DFT results

Within r²SCAN, Al4InZnAs5Te (space group Pmc21, #26) is found to have a modulus of rigidity of 37 GPa and a Young's modulus E of 93 GPa.

MnNi27O28 (space group C2/m, #12) was studied in r²SCAN+U, where its modulus of rigidity equals 106 GPa and its Young's modulus E equals 272 GPa.

Within PBEsol, GaCu2Ca2 (space group Immm, #71) is found to have a modulus of rigidity of 29 GPa and a Young's modulus E of 73 GPa.

Within r²SCAN, Ti3Os5Ge2 (space group P4/mbm) is found to have a modulus of rigidity of 98 GPa and a Young's modulus E of 259 GPa.